compound & symmetry & system & theory & remark & result \\
\hline
AgPS & Pnma & - & SevenNet-0 (machine-learned potential) & without LO-TO splitting & highest Γ-point phonon frequency 439 cm-1 \\
ScNiSi$_{3}$(1 0 0) surface & Cmmm & 5.7 Å thick film & BEEF-vdW & doubtful: it includes the strain energy of another functional's geometry & surface energy σ 1.59 J m-2 \\
GaAl$_{2}$N$_{3}$(1 0 0) surface & I-4m2 & 4.7 Å thick film & HSE06 & - & surface energy σ 2.37 J m-2 \\
Hg$_{3}$SSe$_{2}$(0 1 0) surface & Cc & 12.8 Å thick film & PBEsol & - & VBM depth below vacuum 5.31 eV \\
Cs$_{2}$NiH$_{4}$(1 0 0) surface & I4/mmm & 6.1 Å thick film & LDA & - & VBM depth below vacuum 2.79 eV \\
TlBC4N4 & C2/c & Ge substituting for C, 1 in 16 & optB88-vdW & doubtful: it includes the strain energy of another functional's geometry & energy of substitution 2.61 eV \\
As$_{2}$OS$_{2}$ & P1 & freestanding sheet, thickness of 2 layers & r2SCAN+D3(BJ) & - & energy of cleavage 0.34 J m-2 \\
AuAsTe$_{4}$(0 1 0) surface & C2/m & 6.3 Å thick film & r²SCAN & - & surface energy σ 0.22 J m-2 \\
InGa$_{2}$Al$_{2}$Sb$_{5}$ & Cm & - & r2SCAN+rVV10 & - & calculated maximum bandgap in the neighbourhood of the Fermi energy 0.921 eV; calculated ε(lowest unoccupied) − ε(highest occupied) 0.921 eV \\
Zr2FeSi2 & C2/m & - & SevenNet-0 (machine-learned potential) & - & E$_{f}$ -0.86 eV per atom \\
FrCsKNbO4 & I-4 & - & PBEsol & doubtful & harmonic mean of the directional hole effective masses 5.024 mₑ \\
Mg6In2Ga & P-62m & neutral C interstitial, 27-atom cell & optPBE-vdW & doubtful & near-Fermi-level density of states (DOS, window half-width ≈ 0.4 eV) 0.362 states/eV per atom \\